Relaxed structures from a DFT study of W on Hf's site next to a vacancy of O in HfO2 (P21/c); on the O site with 3 Hf at a mean 2.08 Å

They can include metastable forms, forms that only their symmetry keeps from distorting, and reference structures, such as a clean host or a free molecule. Many lattices were held, and may come from another functional. Learned potentials proposed many of the starting structures, and made any amorphous part.

A supercell with the defect (47 Hf, 95 O and 1 W atoms, charge -2), relaxed in HSE06:
143
Lattice="-4.2489 10.3633 -5.2169 4.2489 10.3633 5.2169 11.0918 -5.1816 -5.2374" pbc="T T T"
W 7.937 5.583 -8.318
O 6.078 6.53 -8.008
O 6.715 3.874 -7.753
O 6.655 9.03 -7.75
O 8.489 0.889 -7.06
O 3.378 6.058 -7.034
O 8.48 11.239 -7.039
Hf 5.17 5 -6.762
Hf 5.102 10.122 -6.756
Hf 7.392 7.403 -6.438
Hf 7.314 2.377 -6.319
Hf 2.198 7.544 -6.305
O 9.066 8.604 -6.072
O 8.968 -1.66 -6.038
O 9.046 3.446 -6.024
O 3.929 3.483 -6.02
O -1.197 8.64 -6.02
O 3.885 8.653 -6.024
O 10.713 -3.795 -5.518
O 10.849 1.255 -5.352
O 10.87 6.44 -5.359
O 5.73 11.655 -5.357
O 5.744 1.255 -5.349
O 0.618 6.44 -5.333
O 5.716 6.461 -5.319
O 0.61 11.611 -5.333
O 10.851 11.592 -5.349
O 6.23 3.911 -5.108
O 1.098 9.109 -5.1
O 6.161 9.171 -5.1
O 8.113 6.816 -4.521
O 8.054 1.703 -4.442
O 2.931 6.899 -4.417
O 2.935 12.078 -4.43
O 8.065 12.082 -4.446
O -2.27 12.073 -4.348
Hf 9.784 -2.389 -4.189
Hf 4.676 7.995 -4.161
Hf 9.762 7.985 -4.179
Hf 9.805 13.235 -4.186
Hf 4.655 2.813 -4.149
Hf 9.769 2.807 -4.145
Hf -0.474 8.003 -4.129
Hf -0.526 13.145 -4.107
Hf 4.65 13.178 -4.147
Hf 6.884 0.21 -3.697
Hf 11.973 0.209 -3.708
Hf 1.759 5.404 -3.69
Hf 6.878 5.405 -3.734
Hf 11.99 5.397 -3.707
Hf 1.768 10.573 -3.693
Hf 6.876 10.596 -3.731
Hf 11.981 10.592 -3.715
Hf 6.898 15.764 -3.691
O 8.578 -0.886 -3.413
O 3.463 4.296 -3.395
O 8.569 4.282 -3.41
O -1.628 9.501 -3.367
O 3.478 9.488 -3.411
O 8.578 9.474 -3.437
O 3.462 14.669 -3.41
O 8.593 14.663 -3.399
O 10.407 6.521 -2.755
O 5.308 1.33 -2.732
O 10.422 1.334 -2.741
O 0.191 6.518 -2.725
O 5.309 6.51 -2.728
O 0.233 11.694 -2.723
O 5.316 11.7 -2.749
O 10.425 11.729 -2.74
O 5.309 16.874 -2.735
O 5.779 -1.344 -2.5
O 0.656 3.828 -2.498
O 5.775 3.846 -2.494
O 10.877 3.854 -2.5
O 0.688 9.027 -2.489
O 5.792 9.022 -2.506
O 10.888 9.043 -2.515
O 0.657 14.206 -2.488
O 5.777 14.213 -2.501
O 7.632 6.085 -1.861
O 2.502 0.865 -1.818
O 7.621 0.88 -1.819
O 2.491 6.043 -1.799
O 12.705 6.063 -1.844
O 2.526 11.243 -1.814
O 7.622 11.242 -1.83
O 2.492 16.414 -1.815
Hf 4.214 -0.221 -1.532
Hf 4.2 4.937 -1.512
Hf -0.896 4.963 -1.531
Hf 9.326 4.968 -1.542
Hf 4.233 10.146 -1.545
Hf -0.911 10.161 -1.544
Hf 9.33 10.152 -1.548
Hf -0.899 15.325 -1.521
Hf 4.206 15.339 -1.535
Hf 1.282 2.325 -1.071
Hf 6.429 2.369 -1.084
Hf 11.554 2.38 -1.092
Hf 6.434 7.548 -1.101
Hf 1.319 7.564 -1.072
Hf 11.547 7.558 -1.107
Hf 1.332 12.733 -1.086
Hf 6.469 12.755 -1.1
Hf 1.297 17.965 -1.076
O 3.02 3.431 -0.778
O 8.129 3.489 -0.798
O 13.196 3.523 -0.809
O 3.047 8.647 -0.805
O 8.147 8.653 -0.815
O 3.049 13.826 -0.808
O 4.873 6.43 -0.12
O 9.972 6.445 -0.139
O 4.897 11.626 -0.147
O 0.177 19.408 -0.02
O 0.239 3.948 0.097
O 5.323 3.912 0.124
O 10.449 3.94 0.112
O 5.356 9.107 0.088
O 10.447 9.112 0.101
O 0.254 14.281 0.125
O 5.358 14.295 0.109
O 0.259 9.082 0.156
O 2.069 6.902 0.803
O 7.184 6.885 0.779
O 12.272 6.911 0.769
O 2.085 12.074 0.791
O 7.2 12.081 0.779
O 2.063 17.278 0.802
Hf 3.784 7.997 1.076
Hf 8.901 7.984 1.065
Hf 3.796 13.172 1.072
Hf 5.993 5.395 1.53
Hf 6.014 10.576 1.5
O 2.614 4.335 1.798
O 2.61 9.486 1.813
O 7.729 9.485 1.795
O 2.611 14.676 1.794
O 4.467 11.682 2.436
O 4.434 6.527 2.493
O 4.942 9.036 2.667
Hf 3.372 10.161 3.707
